Simulation summary

With r2SCAN on r2SCAN+rVV10 geometries, we obtain for 2H-MoSe2 (P63/mmc) with Cl on 6.25% of the Se sites (2.0×10²¹ cm⁻³) (bulk layered crystal, periodic array of neutral dopants, at the undoped r2SCAN+rVV10 lattice, no spin-orbit coupling) (remark: not checked against measurements) a share of the conduction band edge on Cl of 2.8 % and a spin splitting of the conduction band edge (minority minus majority) of 0.049 eV.